PET-OMat-S (machine-learned potential) predicts that SnPbSi8Ge8C2 (space group P1) has a transverse speed of sound in a polycrystal of 3.100 km/s and an elastic Debye temperature of 373.7 K.

PBEsol predicts that a Ba2Pt2Al(10-10) slab (space group R-3m) (7.5 Å thick film) has a density of states within about 0.2 eV of the Fermi level of 0.638 states/eV per atom.

HSE06 predicts that a neutral In vacancy (site 2 of 8) in In8P5As3 (space group P3m1) (48-atom cell) (remark: doubtful: the moment doesn't fit the electron count, so bands are partly filled on this k-mesh) has a theoretical gap between filled and empty levels of 0.000 eV, a net spin moment of the cell of 2 μB and a largest spin moment on one atom of 0.345 μB.

In experiments on undoped Mg2SiO4 (forsterite, Pnma), the band gap is 8.7 eV (300 K, normal-incidence specular reflectance). PBEsol predicts that O-site Br in γ-Mg2SiO4 (1 of 32 replaced) has a theoretical widest gap near the Fermi level of 2.699 eV and a theoretical gap between filled and empty levels of 0.730 eV.

r2SCAN predicts that a Ga2BAs3(100) slab (space group I-4m2) (3.8 Å thick film) has an ionization energy of 5.05 eV.

PBEsol gives Rb2CdSn (space group Cmcm) a formation energy of -0.20 eV/atom.

PBEsol gives Pb2SnSTeSe (space group Cmcm) a volume of 28.7 Å³/atom.

r2SCAN gives a neutral O vacancy (site 1 of 4) in Gd3BiO7 (space group Cmcm) (44-atom cell, from the pure elements) (remark: doubtful: it includes the strain energy of another functional's geometry) a formation energy of 2.27 eV.

LDA gives Ta-site Sr (site 1 of 2) in TaSe3 (space group P2_1/m) (1 of 12 replaced) a density of states within about 0.4 eV of the Fermi level of 0.205 states/eV per atom.

r2SCAN gives In-site Au in Pd3In (space group Pm-3m) (1 of 8 replaced) a substitution energy of 1.64 eV.

HSEsol gives Te-site S in La5InTe4 (space group I4/m) (1 of 16 replaced) a density of states within about 0.4 eV of the Fermi level of 0.367 states/eV per atom.

WC gives a neutral Al antisite on the Ga site in PtGaAl4 (space group Fddd) (24-atom cell, μ_i = μ_i(pure element)) (remark: doubtful: it includes the strain energy of another functional's geometry) a formation energy of 0.64 eV.

mBJ predicts that K2O6ICl (space group Pm) (remark: doubtful) has a mean electron effective mass of 0.70 m_e.

HSE06 predicts that a Cs2TcBr4I2(100) slab (space group I4/mmm) (15.5 Å thick film) has a theoretical band gap of 0.00 eV.

PET-MAD-S 1.6 (machine-learned potential) gives a neutral Zn vacancy in SrIr2Zn (space group R-3m) (32-atom cell, from the pure elements) a formation energy of 1.88 eV.

r2SCAN gives Rh-site Ru in TiRh3 (space group P6_3/mmc) (1 of 18 replaced) a density of states within about 0.4 eV of the Fermi level of 0.821 states/eV per atom.